Computed values

Compound	Space group	Functional	Result
ScZrP2	I41/amd	PET-OMAD-S (machine-learned potential)	incompressibility 121 GPa
F$_6$HgNi	R$\bar{3}$	LDA+U	mean atomic volume 11.4 A^3/atom